LiPd2Cu [Fm-3m] by PBEsol → heat of formation -0.25 eV atom⁻¹
orthorhombic ordered In$_{0.125}$Ga$_{0.625}$Al$_{0.25}$P$_{0.75}$Sb$_{0.25}$ [No. 42] by SCAN (remark: doubtful: it includes the strain energy of another functional's geometry) → heat of formation -0.39 eV atom⁻¹
ZrMoPt4Si6 [Pm], neutral Pt interstitial, 24-atom cell, from the pure elements by PET-MAD-S 1.6 (machine-learned potential) → E$_f$ 1.72 eV
tetragonal IrLaP [No. 109], (110) face, d$_{slab}$ = 4.4 Å by PBE (remark: doubtful: it includes the strain energy of another functional's geometry) → E$_{surf}$ 1.02 J/m^2
trigonal NbTaHfC$_3$ [No. 156], neutral $\mathrm{V_{C}}$ center (next to 3 Hf and 3 Ta), 24-atom supercell, referenced to the pure elements by PET-OMat-S (machine-learned potential) → E$_f$ 0.89 eV
SiC [C2] by vdW-DF-C09 → density of states within about 0.4 eV of the Fermi energy 0.190 states/eV per atom
monoclinic VBiS$_2$Se$_2$ [No. 6] by LDA (remark: doubtful) → density of states within about 0.2 eV of the Fermi energy 0.243 states/eV per atom
Si4GeSn3 [P2], As substituting for Sn (next to 2 Si and 2 Sn), 1 in 12 by PBE (remark: doubtful) → density of states within about 0.4 eV of the Fermi energy 0.151 states/eV per atom
monoclinic ZrO$_2$, (010) face, d$_{slab}$ = 10.4 Å by WC → ionization potential 3.32 eV
rhombohedral YCl [No. 166], two-dimensional crystal, thickness 1 layer by LDA → work function φ 4.92 eV
monoclinic BiK$_6$SbS$_8$ [No. 8], $\mathrm{Sr_{K}}$ center (site 1 of 4), dopant: Sr, 16.7% by r2SCAN → calculated maximum gap around the Fermi energy 1.106 eV, calculated energy gap between occupied and unoccupied states 0.391 eV
tetragonal ordered BTa$_{0.5}$Nb$_{0.5}$O$_4$ [No. 119] by PBE → bulk modulus K 262 GPa
diamond cubic Si [Fd-3m], (001) surface, 10.9 Å film, hydrogen-capped by PBE → ionization potential 5.02 eV
monoclinic Al$_6$PAs$_5$ [No. 6] by PBEsol → atomic volume 22.5 Å^3/atom
trigonal GeSSe [No. 156], two-dimensional crystal, 2L by PBEsol0 (remark: doubtful: the step to a band edge, which was taken from another method's bands, may not hold here) → calculated energy band gap 1.13 eV
rhombohedral ordered Sn$_{0.5}$Ge$_{0.5}$Se$_{0.5}$Te$_{0.5}$ [No. 160], $\mathrm{I_{Te}}$ center, 1 out of 7 by PBE → calculated maximum gap around the Fermi energy 0.452 eV, calculated energy gap between occupied and unoccupied states 0.000 eV
tetragonal Al$_4$Cu$_{15}$ [No. 123] by PBEsol → density of states within about 0.4 eV of the Fermi energy 0.313 states/eV per atom
tetragonal Pd$_2$LaSb$_2$ [No. 129], (100) face, d$_{slab}$ = 6.9 Å by PBEsol (remark: doubtful) → density of states within about 0.2 eV of the Fermi energy 0.519 states/eV per atom
rhombohedral AlInCdO$_4$ [No. 160] by PBE → electron effective mass 0.21 m_e
zircon (ZrSiO$_4$), (110) face, d$_{slab}$ = 4.7 Å by PBE0@PBE → electron affinity 2.72 eV
trigonal NiPdCo [No. 156] by MACE-MPA-0 (machine-learned potential) → bulk modulus K 188 GPa
24H-CdI$_2$, two-dimensional crystal, 3L by r2SCAN+D3(BJ) → electron effective mass 0.49 m_e
orthorhombic GaIn$_2$PSb$_2$ [No. 44] by MACE-MPA-0 (machine-learned potential) → atomic volume 30.4 Å^3/atom
orthorhombic Ca$_3$SiO [No. 74] by PBEsol+D3(BJ) (remark: doubtful: it includes the strain energy of another functional's geometry) → heat of formation -1.66 eV atom⁻¹
CuMgZnGaS4 [I-4] by PBE → ΔH$_{mix}$ relative to CuZn$_2$GaS$_4$ (I$\bar{4}$2m) and CuMg$_2$GaS$_4$ (I$\bar{4}$2m) 0.715 meV/atom, hole eff. mass (directional harmonic avg.) 0.644 m_e
cubic BAs [F-43m], neutral As interstitial, 54-atom cell by LDA (remark: doubtful) → net spin magnetization integrated over the cell 0.006 Bohr magnetons, largest local spin magnetic moment μ$_{spin}$ 0.001 Bohr magnetons
TiNiGeSi [Pmn21] by MACE-MPA-0 (machine-learned potential) → atomic volume 13.7 Å^3/atom
trigonal SnZrHfSe$_6$ [No. 156], $\mathrm{As_{Se}}$ center (site 1 of 6), 1 out of 24 by r2SCAN → largest local spin magnetic moment μ$_{spin}$ 0.211 Bohr magnetons
rhombohedral MnW$_3$ [No. 166], (0001) face, d$_{slab}$ = 4.5 Å by MACE-MPA-0 (machine-learned potential) → E$_{surf}$ 3.31 J/m^2
tetragonal SnTi$_2$Sr$_3$O$_9$ [No. 123], $\mathrm{N_{O}}$ center (site 1 of 4), 1 out of 18 by r2SCAN → net spin magnetization integrated over the cell 1 Bohr magnetons, largest local spin magnetic moment μ$_{spin}$ 0.507 Bohr magnetons
MnZnS2 [P3m1] by SevenNet-l3i5 (machine-learned potential) (remark: not the ground state) → atomic volume 21.3 Å^3/atom
trigonal Al$_3$Ag$_2$Co [No. 156], neutral $\mathrm{V_{Ag}}$ center (next to 6 Ag, 3 Al and 3 Co), 24-atom supercell, referenced to the pure elements by PBEsol → E$_f$ 0.96 eV